Br-loss channel forming AlI⁻ in DEA to gaseous AlBrI; B2GP-PLYP-D3(BJ)//ωB97X-D3(BJ) (remark: not checked against measurements); thermochemical threshold energy at 0 K 2.00 eV
gas-phase electron-impact dissociative ionization e + AlCl(PH3) → AlCl⁺ + PH3 + 2e; r²SCAN-D4//ωB97X-D3(BJ) (remark: not checked against measurements); thermochemical threshold energy at 0 K 9.10 eV
gas-phase dissociative electron attachment e⁻ + hfac → CF3CCHC(O)CF3 + O⁻, parent molecule: the neutral radical of the hexafluoroacetylacetonato ligand; B2GP-PLYP-D3(BJ)//ωB97X-D3(BJ) (remark: not checked against measurements); thermochemical threshold energy at 0 K 3.83 eV
formation of the HfF2⁺/OH⁻ ion pair in electron collisions with free HfF2(OH) molecules; CCSD(T)//ωB97X-D3(BJ) (remark: not checked against measurements); thermochemical threshold energy at 0 K 11.49 eV
gas-phase EI fragmentation pathway CHBrI2 + e⁻ → CHI2 + Br⁺ + 2e⁻; ωB97M-V//ωB97X-D3(BJ); thermochemical threshold energy at 0 K 14.16 eV
gas-phase EI fragmentation pathway AlFBr2 + e⁻ → AlFBr + Br⁺ + 2e⁻; r²SCAN-D4//ωB97X-D3(BJ) (remark: not checked against measurements); thermochemical threshold energy at 0 K 15.99 eV
gas-phase dissociative ionization e⁻ + OsMe2 → OsMe + CH3⁺ + 2 e⁻; CCSD(T)//ωB97X-D3(BJ) (remark: not checked against measurements); thermochemical threshold energy at 0 K 12.44 eV
dissociative electron attachment to gas-phase LaCl2 yielding Cl⁻ and LaCl; ωB97M-V//ωB97X-D3(BJ) (remark: not checked against measurements; a ground state's spin is unsure; spin-contaminated); thermochemical threshold energy at 0 K 1.60 eV
gas-phase dissociative ionization e⁻ + Sn(NMe2)2 → Sn(NMe2)⁺ + NMe2 + 2 e⁻; PBE0-D3(BJ)//ωB97X-D3(BJ) (remark: not checked against measurements); thermochemical threshold energy at 0 K 8.76 eV
gas-phase electron-impact dissociative ionization e + Al(SiH3)2 → Al(SiH3)⁺ + SiH3 + 2e; CCSD(T)//ωB97X-D3(BJ) (remark: not checked against measurements); thermochemical threshold energy at 0 K 9.08 eV
gas-phase electron-impact dissociative ionization e + TaCl2(NH2) → TaCl2⁺ + NH2 + 2e; PBE0-D3(BJ)//ωB97X-D3(BJ) (remark: not checked against measurements; a ground state's spin is unsure); thermochemical threshold energy at 0 K 12.09 eV
dissociative electron attachment to gas-phase HfOF2 yielding O⁻ and HfF2; PBE0-D3(BJ)//ωB97X-D3(BJ) (remark: not checked against measurements; the spin-orbit correction may lower a closed shell slightly too much); thermochemical threshold energy at 0 K 5.49 eV